{"compound": "NbSiC2", "space_group": "Pmn2_1", "system": "(100) surface plane, film 9.5 angstroms in thickness", "method": "r²SCAN", "work function Φ [eV]": 4.20}
{"compound": "YNi4Sb2", "space_group": "P4_2/mnm", "system": "(100) surface plane, film 11.1 angstroms in thickness", "method": "TASK", "work function Φ [eV]": 3.67}
{"compound": "SrRuGe3", "space_group": "I4mm", "system": "(100) surface, 13.3 Å film", "method": "N12", "work function Φ [eV]": 3.42}
{"compound": "Ba2Ag", "space_group": "Pnma", "system": "(010) surface, 9.5 Å film", "method": "r²SCAN", "work function Φ [eV]": 2.42}
{"compound": "SrPtAl2Si", "space_group": "I4mm", "system": "(100) surface, 12.6 Å film", "method": "PBEsol", "work function Φ [eV]": 3.90}
{"compound": "Ti2Pt2Pd", "space_group": "P4/mbm", "system": "(100) surface, 3.6 Å film", "method": "r²SCAN", "work function Φ [eV]": 4.54}
{"compound": "WPt5", "space_group": "R32", "system": "(10-10) surface plane, film 5.5 angstroms in thickness", "method": "LDA", "work function Φ [eV]": 5.19}
{"compound": "LaYPt2", "space_group": "Amm2", "system": "(010) surface plane, film 3.8 angstroms in thickness", "method": "r2SCAN+D3(BJ)-ATM", "work function Φ [eV]": 2.60}
{"compound": "Ra2AuO3", "space_group": "Immm", "system": "(001) surface plane, film 13.4 angstroms in thickness", "method": "HSE06", "work function Φ [eV]": 1.34}
{"compound": "Hf4ZrSTe9", "system": "neutral missing Te atom (VTe) (site 7 of 9) in a sheet, calculated in a cell of 30 atoms", "method": "PBEsol", "remark": "doubtful", "work function Φ [eV]": 4.68}
{"compound": "HfFeGe", "space_group": "P4/nmm", "system": "(001) surface plane, film 18.7 angstroms in thickness", "method": "r2SCAN+rVV10", "work function Φ [eV]": 3.63}
{"compound": "Ru3B", "space_group": "Cmcm", "system": "(110) surface plane, film 13.3 angstroms in thickness", "method": "HSE06", "work function Φ [eV]": 4.30}
{"compound": "TaW2Mo", "space_group": "P4mm", "system": "(110) surface, 4.5 Å film", "method": "HSE12s", "work function Φ [eV]": 4.58}
{"compound": "MgSc3Ru2", "space_group": "P4/mmm", "system": "(110) surface plane, film 4.5 angstroms in thickness", "method": "LDA", "work function Φ [eV]": 4.00}
{"compound": "Sc2BiO2", "space_group": "I4/mmm", "system": "(101) surface plane, film 10.5 angstroms in thickness", "method": "MS-B86bl", "work function Φ [eV]": 2.44}
{"compound": "ScZr4N4", "space_group": "I4/m", "system": "(001) surface plane, film 9.1 angstroms in thickness", "method": "TASK", "work function Φ [eV]": 1.91}